First-principles data

According to r2SCAN, the (11-20) surface of Ti2VC [P63/mmc] (5.9 Å film) has an average nearest-neighbor distance of 2.083 Å, a slab thickness between the outermost nuclei of 4.508 Å and a shortest interatomic distance of 1.982 Å. According to HSE03, a (100) slab of tetragonal Hf5C4N [I4/m] (10.9 Å thick film) has a density of states within about 0.2 eV of the Fermi energy of 0.107 states/eV per atom. According to HSE06, the (10-10) surface of PdZn5 [P-62m] (16.3 Å film) has a density of states within about 0.2 eV of the Fermi energy of 0.175 states/eV per atom. According to PBEsol, rhombohedral Zr3NO [R-3] has an atomic volume of 14.1 Å³/atom. According to r²SCAN+SOC, a neutral Y vacancy in CaYAgAl [F-43m] (32-atom cell, from the pure elements) (remark: doubtful: it includes the strain energy of another functional's geometry) has a defect formation energy of 2.60 eV. At the vdW-DF3-opt2 level, a neutral vacancy on the C sublattice (V_C) (next to 6 Nb) in rhombohedral Zr2Nb2C3 [R-3m] (relative to the pure elements, supercell of 28 atoms) (remark: doubtful: it includes the strain energy of another functional's geometry) shows a defect formation energy of 0.52 eV. According to r2SCAN, a neutral vacancy on the Ta sublattice (V_Ta) in tetragonal TaNb2Ir [P42/mmc] (supercell size: 32 atoms) has a mean outward relaxation of the nearest neighbours around the defect of -0.030 Å and a maximum host-atom displacement of 0.177 Å. According to WC, the (10-10) surface of Y3Au2Ag3 [P-62m] (6.4 Å film) has an E_vac − E_F of 2.92 eV.